DFT results

Task: estimate the r2SCAN result for Chevrel-phase AgMo6S8.
Answer: density 5.69 g/cm³, energy above competing phases 31 meV/atom, cohesive energy 4.77 eV/atom and states at Fermi level 0.53 per eV per atom

Task: estimate the r2SCAN result for cubic CaCdTlY in F-43m.
Answer: density 6.84 g/cm³, energy above competing phases 4 meV/atom, cohesive energy 2.80 eV/atom and states at Fermi level 0.39 per eV per atom

Q: What does rev-vdW-DF2 give for trigonal IZr in P-3m1?
A: The density is 6.32 g/cm³ and the states at Fermi level is 0.76 per eV per atom.

Task: estimate the HSE06 result for tetragonal Sr3BC2H in P4/mmm.
Answer: density 3.83 g/cm³ and energy above competing phases 259 meV/atom

Q: What does r2SCAN+rVV10 give for vacancy-ordered double perovskite Br6Cs2Pd?
A: The density is 4.80 g/cm³, the energy above competing phases is -57 meV/atom and the cohesive energy is 2.85 eV/atom.

Q: What does r2SCAN give for L21 InPd2Zr?
A: The density is 9.76 g/cm³, the energy above competing phases is -28 meV/atom, the cohesive energy is 4.82 eV/atom and the states at Fermi level is 0.65 per eV per atom.

Task: estimate the r2SCAN result for monoclinic AlF2MoNaO4 in P21/c.
Answer: density 3.54 g/cm³, energy above competing phases 32 meV/atom and cohesive energy 5.38 eV/atom

Q: What does r2SCAN+rVV10 give for orthorhombic Be3F10K2Li2 in P21212?
A: The density is 2.02 g/cm³, the energy above competing phases is 49 meV/atom and the cohesive energy is 4.85 eV/atom.

Q: What does r2SCAN give for monoclinic B2BrK3O10Si3 in C2?
A: The density is 2.84 g/cm³, the energy above competing phases is 31 meV/atom and the cohesive energy is 5.78 eV/atom.

Q: What does r2SCAN give for rhombohedral K2O3Pb2 in R32?
A: The density is 5.69 g/cm³, the energy above competing phases is 37 meV/atom and the cohesive energy is 3.65 eV/atom.
As measured, K2O3Pb2 (cubic, I213) has a density of 5.98 g/cm³.

Task: estimate the r2SCAN result for tetragonal GeS2 in P42/nmc.
Answer: density 3.25 g/cm³, energy above competing phases 40 meV/atom and cohesive energy 3.62 eV/atom
In experiments on GeS2 (orthorhombic, Fdd2), the density is 2.94 g/cm³ (single crystal). In experiments on GeS2 (phase not stated), the cohesive energy is 3.63 eV per atom (heats of formation).

Task: estimate the r2SCAN result for alpha-Na3S4Sb.
Answer: density 2.84 g/cm³, energy above competing phases -15 meV/atom and cohesive energy 3.14 eV/atom